First-principles data

- CoTe2 (Pnnm), neutral Te vacancy, 24-atom cell: GGA-PBEsol density of electronic states g(E) within roughly 0.4 eV on either side of the Fermi level 0.645 states/eV per atom
- B2 YIn (Pm-3m): DFT-LDA density of electronic states g(E) within roughly 0.4 eV on either side of the Fermi level 0.537 states/eV per atom
- SnGeSe4 (P2/m), P_Se defect (next to 2 Ge and 1 Sn), 1-in-16 replacement: r²SCAN density of electronic states g(E) within roughly 0.4 eV on either side of the Fermi level 0.361 states/eV per atom
- Nb4TaC4N (Amm2): r²SCAN density of electronic states g(E) within roughly 0.4 eV on either side of the Fermi level 0.650 states/eV per atom
- CrMnSb2 (P-3m1): revPBE density of electronic states g(E) within roughly 0.4 eV on either side of the Fermi level 0.579 states/eV per atom, spin polarisation in the vicinity of the Fermi level 13.27 %, largest atomic spin magnetic moment 3.400 Bohr magnetons
- TiWBSe (P-6m2), neutral Ti vacancy, 32-atom cell: GGA-PBEsol density of electronic states g(E) within roughly 0.4 eV on either side of the Fermi level 0.364 states/eV per atom
- ScSn2 (I41/amd): rSCAN density of electronic states g(E) within roughly 0.4 eV on either side of the Fermi level 0.460 states/eV per atom
- ThNi2B2C (I4/mmm), Co_Ni defect, 1-in-10 replacement: r²SCAN density of electronic states g(E) within roughly 0.4 eV on either side of the Fermi level 0.495 states/eV per atom
- LuAu2In (Fm-3m), neutral In vacancy, 32-atom cell: GGA-PBEsol density of electronic states g(E) within roughly 0.4 eV on either side of the Fermi level 0.409 states/eV per atom
- Li4AgCuBi2 (R3m), neutral Li_Ag defect, 32-site supercell: vdW-DF2 density of electronic states g(E) within roughly 0.4 eV on either side of the Fermi level 0.078 states/eV per atom
- Sn3Si5 (P3m1), P_Si defect (site 4 of 5), 1-in-20 replacement: GGA-PBEsol (remark: doubtful) density of electronic states g(E) within roughly 0.4 eV on either side of the Fermi level 0.228 states/eV per atom
- ZrMoN2 (P-6m2), neutral Vac_Zr defect, 36-site supercell: GGA-PBEsol density of electronic states g(E) within roughly 0.4 eV on either side of the Fermi level 0.292 states/eV per atom